DFT results

Ce2MnO2Te2 [C2/m] by r²SCAN -> distance to the convex hull 44 meV/atom, cohesion energy 5.48 eV per atom, crystallographic density Dx 6.62 g/cm³, formation energy with SOC -2.418 eV per atom
P3-NaVS2 by r²SCAN -> calculated bandgap energy 0.07 eV